| crystal | space group | theory | shear modulus [GPa] | Young's modulus [GPa] |
|---|---|---|---|---|
| Ru3Pt | P-6m2 | r2SCAN | 148 | 384 |
| intermetallic Hf4Ru5In | R-3m, no. 166 | r2SCAN | 102 | 262 |
| Cs2Te3 (cesium telluride) | Cmc21, no. 36 | r²SCAN+rVV10 | 8 | 20 |
| TaFeP (tantalum iron phosphide) | Pnma, no. 62 | r2SCAN | 158 | 401 |